Crystal  System  Functional  Remark  lg θ$_{eq}$ for molecular adsorption at 250 °C, with no reactions considered
amorphous SiO$_2$ with 4.1 OH per 100 Å² of surface  dicarbonyl(cyclopentadienyl)cobalt adsorbed, 1.45 nm² cell, gas at 10 Pa  transition-state theory on r2SCAN+rVV10  not checked against measurements; one patch of a glass that a learned potential made; the slab has a lower form  -4.9